DFT results

tetragonal Cu$_4$Au$_5$Zn$_4$ (space group I4/m, #87)
functional: r2SCAN
density of states at the Fermi level with spin-orbit coupling: 0.26 per eV per atom

tetragonal RhPt$_6$Cu (space group P4/mmm, #123)
functional: r2SCAN
density of states at the Fermi level with spin-orbit coupling: 0.95 per eV per atom
cohesive energy including spin-orbit coupling: 5.08 eV per atom

trigonal Bi$_2$Sn$_5$S$_8$ (space group P$\bar{3}$m1, #164)
functional: r2SCAN+rVV10
density of states at the Fermi level with spin-orbit coupling: 0.06 per eV per atom

monoclinic Ca$_3$PtZn (space group P2$_1$/c, #14)
functional: r2SCAN
density of states at the Fermi level with spin-orbit coupling: 0.61 per eV per atom
cohesive energy including spin-orbit coupling: 3.10 eV per atom

Na3PaNp2S6 (space group C2/m)
functional: r2SCAN
density of states at the Fermi level with spin-orbit coupling: 0.47 per eV per atom

monoclinic Ta$_2$NbMo$_8$ (space group C2/m, #12)
functional: r2SCAN
density of states at the Fermi level with spin-orbit coupling: 0.48 per eV per atom

rhombohedral Ag$_2$NiNpO$_6$ (space group R$\bar{3}$, #148)
functional: r2SCAN+U
density of states at the Fermi level with spin-orbit coupling: 0.43 per eV per atom

orthorhombic Ta$_2$TeS$_3$ (space group Imm2, #44)
functional: r2SCAN+rVV10
density of states at the Fermi level with spin-orbit coupling: 0.59 per eV per atom

Sr3OsN3 (space group Cmcm)
functional: r2SCAN
density of states at the Fermi level with spin-orbit coupling: 0.16 per eV per atom

RhPt3Cu2 (space group P4/mmm)
functional: r2SCAN
density of states at the Fermi level with spin-orbit coupling: 0.89 per eV per atom
cohesive energy including spin-orbit coupling: 4.85 eV per atom

monoclinic LiNp$_2$F$_8$ (space group C2/m, #12)
functional: r2SCAN
density of states at the Fermi level with spin-orbit coupling: 0.68 per eV per atom

hexagonal PuB$_2$ (space group P6/mmm, #191)
functional: r2SCAN
density of states at the Fermi level with spin-orbit coupling: 0.78 per eV per atom